First-principles data

* (010) TiMo surface [No. 65], 11.7 Å thick film: DFT (LDA) workfunction 4.89 eV